Formula; Symmetry; Case; Method; Result
MnFe3; P4/mmm, no. 123; under biaxial strain of -2% in the (110) plane; DFT-LDA; "electronic density of states near the Fermi level (within about 0.2 eV) 1.284 states/eV per atom; mean magnitude of the group velocity on the Fermi surface 2.371 10⁵ m/s; spin polarization P close to the Fermi level 45.81 %; maximum atom-resolved spin moment 2.067 μ_B"
RuNi3Ge4; Pm, no. 6; -; DFT-LDA; electronic density of states near the Fermi level (within about 0.2 eV) 0.291 states/eV per atom